First-principles data

[DFT-r2SCAN] Li2NpPuF8 (space group I-4): energy above hull = 51 meV/atom, cohesive energy = 5.29 eV/atom, density = 6.73 g/cm³, formation energy with spin-orbit coupling = -3.778 eV/atom
[DFT-r2SCAN] SrCa2LaCu (space group P4/mmm, no. 123): unscreened plasma energy of free electrons = 2.73 eV, least unscreened plasma energy over polarisations = 2.47 eV, lowest plasmon = 9.25 eV, plasmonic quality −ε1/ε2 at 633 nm = 0.82, sunlight absorbed by an opaque piece = 37 %, daylight through a 10 nm film = 45 %
[r2SCAN+rVV10] BaSrCa2Sb2O (space group I4mm, no. 107): shear modulus = 31.2 GPa, Young's modulus = 76.4 GPa, Poisson ratio = 0.23, density = 4.65 g/cm³, hydrostatic bulk modulus = 45.8 GPa, universal anisotropy index = 0.48
[DFT-r2SCAN] Li4Pd2TlGe (space group P-4m2, no. 115): states at the Fermi level per eV per atom of its element (Pd 4d) = 0.28, states at the Fermi level per eV per atom of its element (Tl 6s) = 0.055, states at the Fermi level per eV per atom of its element (Tl 6p) = 0.87, states at the Fermi level per eV per atom of its element (Ge 4s) = 0.054, states at the Fermi level per eV per atom of its element (Ge 4p) = 0.74
[r2SCAN+rVV10] SrAgSb2 (space group Pnma): states at Fermi level with spin-orbit coupling = 0.52 per eV per atom
[r2SCAN+rVV10] Tl2AgYCl6 (space group P21/c): energy above hull = 22 meV/atom, cohesive energy = 3.73 eV/atom, density = 4.92 g/cm³, formation energy with spin-orbit coupling = -1.684 eV/atom
[DFT-r2SCAN] Sc6Ni2Pd (space group Immm, no. 71): states at the Fermi level = 0.88 per eV per atom
[DFT-r2SCAN] La3Hf2O4N3 (space group Imm2): density = 8.04 g/cm³
[DFT-r2SCAN] HoRhIn5 (space group P4/mmm): electrons per atom (filled shells, Ho 5d) = 2.4, band centre from the Fermi level (filled shells, Ho 5d) = -2.51 eV, electrons per atom (filled shells, Rh 4d) = 8.5, band centre from the Fermi level (filled shells, Rh 4d) = -2.58 eV, electrons per atom (filled shells, In 5s) = 1.1, band centre from the Fermi level (filled shells, In 5s) = -5.99 eV
[DFT-r2SCAN] Ni3VTe2S2 (space group Cmm2, no. 35): field gradient Vzz (S) = -5.84 ×10²¹ V/m², field gradient's asymmetry (S) = 0.03, quadrupole coupling size (S) = 9.81 MHz, highest NQR line (S) = 4.90 MHz
[DFT-r2SCAN] SrGa6 (space group P4/mmm, no. 123): electrons per atom (filled shells, Ga 4s) = 1.1, band centre from the Fermi level (filled shells, Ga 4s) = -6.66 eV, electrons per atom (filled shells, Ga 4p) = 2.2, band centre from the Fermi level (filled shells, Ga 4p) = -3.44 eV
[r2SCAN+U] K3PaNp2O9 (space group C2): sizes of spin moments (with spin-orbit coupling, Np) = 1.64 μB